Simulation summary

Q: What does PBEsol give for Si: the Si(001) surface with 1 C, 2 O and 3 H added, structure f7376b?
A: The energy from the start is -0.32 eV.